Computed values

r²SCAN gives Mo$_{3}$AlB$_{8}$ (space group P6/mmm) a magnetic moment per atom of 0.00 μB per atom.